Compound  Case  Method  Remark  NQCC C_Q for ¹⁷O [MHz]  Asymmetry parameter η of the electric field gradient tensor
amorphous In-Zn oxide (In:Zn = 2:1)  O atom (bonded to 3 In and 1 Zn; 3.18 Å from the defect) at an O vacancy (charge +2; the missing O was bonded to 3 In and 1 Zn; nearest metals Zn at 2.0 Å, In at 2.4 Å, In at 2.5 Å, In at 2.6 Å and In at 3.3 Å)  r²SCAN  such values missed their lab check; a learned potential made the glass; the sign means little, as η is near 1  3.06  0.90